Calculated properties

Within ωB97M-V/SMD//B3LYP-D4, the oxidation of Ge(GeH3)(SiH3)(OH)–SiH3 (SiGe model cluster) at the Ge–Si bond by CH3COOOH(aq) (extra explicit H2O: 3, etchant: 1 mol/L, reaction type: multistep oxidation) (remark: this method missed its lab check) is found to have an E(Int) − E(separated reactants), bond intact of -8.5 kJ mol⁻¹ and an electronic energy of the second transition state relative to the separated reactants (Ge-O forms, Ge-Si breaks and O-O breaks) of 9.9 kJ/mol.